* SnMgSSe, 2D sheet, biaxially strained in plane by +2.25%: PBEsol lowest optical phonon at the zone centre (negative if imaginary) 30.82 cm⁻¹
* Au₅GaP (#123): MACE-MPA-0 (machine-learned potential) lowest optical phonon at the zone centre (negative if imaginary) 23.69 cm⁻¹
* Co₂PtNi (#123): EAM (force field) lowest optical phonon at the zone centre (negative if imaginary) 150.5 cm⁻¹
* CdGeBr₄ (#12): rev-vdW-DF2 lowest optical phonon at the zone centre (negative if imaginary) 43.53 cm⁻¹
* Y₃Rh₂CuIn₃ (#189): PET-OMAD-S (machine-learned potential) lowest optical phonon at the zone centre (negative if imaginary) 81.34 cm⁻¹
* InAlAs₂ (#156), -3% (112̄0) biaxial strain: PBEsol lowest optical phonon at the zone centre (negative if imaginary) 44.15 cm⁻¹
* Co4PtSi5 (P4/m): SevenNet-l3i5 (machine-learned potential) lowest optical phonon at the zone centre (negative if imaginary) -41.83 cm⁻¹
* Ba₄Sr₆PdAu (#47): MACE-MPA-0 (machine-learned potential) lowest optical phonon at the zone centre (negative if imaginary) 14.79 cm⁻¹
* BeCdHgS₃ (#8): PET-MAD-S 1.6 (machine-learned potential) lowest optical phonon at the zone centre (negative if imaginary) 36.35 cm⁻¹
* C₆H₂B₂F₂Se₄ (#2): PET-MAD-S 1.6+D3(BJ) (machine-learned potential) lowest optical phonon at the zone centre (negative if imaginary) 36.24 cm⁻¹
* In4AlP4Sb (Imm2): r²SCAN lowest optical phonon at the zone centre (negative if imaginary) 39.22 cm⁻¹
* CoNiSn₆ (#148): PBEsol lowest optical phonon at the zone centre (negative if imaginary) 28.09 cm⁻¹
* VRhCoIr (Pmmm): MACE-MPA-0 (machine-learned potential) lowest optical phonon at the zone centre (negative if imaginary) 116.2 cm⁻¹
* Nb₃Ir₄Ge₄ (#71): SevenNet-l3i5 (machine-learned potential) lowest optical phonon at the zone centre (negative if imaginary) -43.07 cm⁻¹
* AgSbTe (#62): SevenNet-l3i5 (machine-learned potential) lowest optical phonon at the zone centre (negative if imaginary) 21.00 cm⁻¹
* Cu₃W₁₃ (#38): EAM (force field) lowest optical phonon at the zone centre (negative if imaginary) 103.6 cm⁻¹
* Y₂RuCo₃ (#166): PET-OMat-S (machine-learned potential) lowest optical phonon at the zone centre (negative if imaginary) 79.31 cm⁻¹
* C₈H₆I₂N₂ (#29): rVV10 lowest optical phonon at the zone centre (negative if imaginary) 12.99 cm⁻¹
* Ag2TlNbO4 (I-42m): SevenNet-l3i5 (machine-learned potential) lowest optical phonon at the zone centre (negative if imaginary) -37.53 cm⁻¹
* CS₂ (#136), P = 1.5 GPa: LDA lowest optical phonon at the zone centre (negative if imaginary) 78.25 cm⁻¹
* La₃Si₂C₂ (#139): PBEsol lowest optical phonon at the zone centre (negative if imaginary) 36.60 cm⁻¹
* TiCo₄Ge₃ (#139): PET-OMat-S (machine-learned potential) lowest optical phonon at the zone centre (negative if imaginary) 109.2 cm⁻¹
* ErMoN2 (R-3m): MACE-MPA-0 (machine-learned potential) (remark: not the ground state) lowest optical phonon at the zone centre (negative if imaginary) 112.9 cm⁻¹
* LiMgSc₈Au₂Zn₄ (#10): PET-OMat-S (machine-learned potential) lowest optical phonon at the zone centre (negative if imaginary) 35.64 cm⁻¹
* Y₃Pd₂Zn₄ (#12): PET-OMAD-S (machine-learned potential) lowest optical phonon at the zone centre (negative if imaginary) 29.49 cm⁻¹
* Ru₂Ni₂Cu₂AlGa (#99): PET-OMat-S (machine-learned potential) lowest optical phonon at the zone centre (negative if imaginary) 88.37 cm⁻¹
* Ba₂ZrHfO₆ (#123): PBEsol lowest optical phonon at the zone centre (negative if imaginary) 80.20 cm⁻¹, mean electronic relative permittivity 4.828, long-wavelength refractive index (mean over directions) 2.197, birefringence (extraordinary less ordinary index) -0.001
* LiCa₅Ag₅Sn (#44): MACE-MPA-0 (machine-learned potential) lowest optical phonon at the zone centre (negative if imaginary) 17.13 cm⁻¹
* Na₄UO₅ (#87), uniaxial strain ∥ [001]: +0.75%: PBEsol lowest optical phonon at the zone centre (negative if imaginary) 110.2 cm⁻¹, mean electronic relative permittivity 3.523, long-wavelength refractive index (mean over directions) 1.877, birefringence (extraordinary less ordinary index) 0.107
* Au₅Bi (#10): r²SCAN lowest optical phonon at the zone centre (negative if imaginary) 11.93 cm⁻¹
* ScHfNi₄Si₂ (#38): PBEsol lowest optical phonon at the zone centre (negative if imaginary) 105.1 cm⁻¹
* C9H5F3MoO3 (P1), at 2 GPa: HSE06+D3(BJ) lowest optical phonon at the zone centre (negative if imaginary) 50.73 cm⁻¹